Computed values

Formula; Symmetry; System; Method; Remark; Result; experiment
YMoN₃; P2₁/m, #11; -; PBEsol; -; V/N 15.1 Å³/atom; -
Mg₂Y₃Sc; -; slab cut parallel to the (101) plane, approximately 14 Å in thickness, {301}-oriented in the parent tetragonal frame, calcium in place of the outermost magnesium; HSE06; -; D(E) averaged from about 0.2 eV below to about 0.2 eV above EF 1.131 states/eV per atom; -
CuC₄N₂H₄Cl₂; C2/m, #12; -; PBEsol+DMFT; -; calculated bandgap 1.96 eV; -
B20 PtAl; -; (001) face, d_slab = 7.3 Å; r²SCAN; -; surface energy σ 1.53 J m-2; -
ordered Mg₀.₂₅Zn₀.₇₅SiN₂; C2, #5; -; r²SCAN; -; "hole conductivity effective mass (directional harmonic mean) 1.541 mₑ; mixing energy relative to ZnSiN₂ and MgSiN₂ in the I-42d structure -1.889 meV/atom"; -
La₂Rh₃GaSi₄; P-4m2, #115; neutral Rh vacancy (4-fold site), relative to the pure elements, supercell of 30 atoms; HSE06; doubtful: it includes the strain energy of another functional's geometry; formation enthalpy 1.73 eV; -
BaCaGeS₄; P2₁/m, #11; Br at the S position (site 1 of 3), 1 in every 16 substituted; PBEsol; -; ΔE_sub 0.52 eV; -
wurtzite-stannite Ag₂ZnGeS₄; -; Hg at the Zn position, 1 in every 4 substituted; PBE0; -; "calculated largest eigenvalue gap in the neighborhood of the Fermi level 2.435 eV; calculated HOMO-LUMO energy gap ΔEHL 2.435 eV"; undoped Ag2ZnGeS4 (tetragonal, I-42m): band gap 2.5 eV